Calculated properties

| crystal | system | method | remark | initial-state ΔBE(O 1s) vs. the O mean in the defect-free film [eV] | O 1s BE shift (initial state only, same atom, defective minus pristine) [eV] |
|---|---|---|---|---|---|
| reduced-density amorphous InGaZnO₄ (ρ = 5.24 g cm⁻³) | O atom (bonded to 2 In, 1 Ga and 1 Zn; 3.39 Å from the defect) at an O vacancy holding one H (charge -1; as H on metal; the missing O was bonded to 1 In, 1 Ga and 1 Zn; nearest metals Zn at 1.6 Å, Ga at 2.1 Å, In at 2.7 Å, In at 3.6 Å and In at 3.7 Å) | r²SCAN | not checked against measurements; a learned potential made the glass; metals trap two of the electrons, and in HSE06 such forms are almost never as stable as charge +1; includes a lasting rearrangement of the glass; without the cell's charged background, about 0.2 eV higher per unit of positive charge; with the core hole its sign may differ | 0.68 | 0.33 |
| amorphous oxide with a metal composition of In:Ga:Zn = 3:1:2 | O atom (of a hydroxyl; neighbours Zn at 1.99 Å (which has 5 O), In at 2.21 Å (6 O), In at 2.45 Å (6 O); H at 0.967 Å; 0.97 Å from the defect) at interstitial H (charge +1; as a hydroxyl; nearest metals Zn at 2.5 Å, Ga at 2.5 Å, In at 2.6 Å, In at 2.8 Å and In at 2.9 Å) | r²SCAN | not checked against measurements; a learned potential made the glass; without the cell's charged background, about 0.2 eV higher per unit of positive charge; with the core hole its sign may differ | 0.80 | 1.54 |